Task: estimate the DFT code (PBE) result for Rh(111) (T = 100 °C, p = 100 Pa).
Answer: lowest exchange energy with the second layer 0.00 eV, barrier of O + H 1.09 eV, barrier of OH + H 0.79 eV and log10 of the cleaning time in seconds 0.84

Q: What does VASP (RPBE) give for ruthenium (0001) with an overlayer of copper (strain −1.5%, temperature 230 °C, pressure 3 Pa)?
A: The lowest exchange energy with the second layer is 1.30 eV, the barrier of O + H is 1.02 eV and the log10 of the cleaning time in seconds is 0.99.